Simulation summary

aluminium nitride, Al on the N site, charge 0, spin 1, about C3v symmetry, nucleus: Al with 4 Al at 2.29 to 2.33 Å, part of the defect and with the most spin | DD-PBE0 on HSE06 geometries (remark: the isotropic part lacks core polarization) | isotropic ²⁷Al hyperfine coupling a: -7.54 MHz | axial ²⁷Al hyperfine coupling b (A∥ = a + 2b): -31.1 MHz
alpha-Al2O3 (space group R-3c), vacancy of Al, charge +3, spin 2, about C1 symmetry, nucleus: Al with 6 O at 1.82 to 1.94 Å, 1.9 Å from the atom with the most spin | DD-PBE0 on HSE06 geometries (remark: a lower, rearranged state exists; the state is in doubt; the ground state is unsure; the isotropic part lacks core polarization) | isotropic ²⁷Al hyperfine coupling a: -9.30 MHz | axial ²⁷Al hyperfine coupling b (A∥ = a + 2b): -0.33 MHz